- diamond cubic Si (Fd-3m), C on Si's site next to a vacancy of Si, charge +1, spin 1/2, about C3v symmetry, nucleus: Si with 3 Si at 2.34 to 2.37 Å, 4.34 Å from the atom with the most spin, mean of 3 alike: HSE06 hybrid DFT (remark: sensitive to the k-mesh) Voronoi spin population of the atom 0.009 electrons, p-orbital spin population in the atom's PAW sphere 0.003 electrons